First-principles data

formula & system & theory & remark & average Mg–N bond length over 3 bonds to the defect Mg [Å] \\
\hline
beta-Si3N4 & (Mg_{Si}–Mg_{Si}) defect complex, defect charge -2, C1 point symmetry & PBEsol at r²SCAN's lattice & the defect has a further local mode, which wasn't calculated; further local modes may be missing & 1.926 \\